* β-ZrF4(100) + 1 ZrF4 unit, reaction Zr* + 4 F* + pyridine(g) → ZrF4(py)(g) (py = pyridine) at the added Zr atom (originally bonded to 6 F), 1.54 nm² cell: HSE06-D3(BJ)//r²SCAN+rVV10 (remark: not checked against measurements) overall ΔE per removed atom 0.57 eV
* fluorinated β-Ga2O3(010), with 11.6 F per nm², reaction Ga* + 3 F* + Si(CH3)3(OCH3)(g) → Ga vacancy + GaF2(OCH3)(g) + SiF(CH3)3(g) at a top Ga atom (originally bonded to 3 F and 2 O), 1.37 nm² cell: rev-vdW-DF2//r²SCAN+rVV10 (remark: r2SCAN+rVV10 missed its lab check on which materials etch; the surface is metastable, as it has a lower form) overall ΔE per removed atom 3.65 eV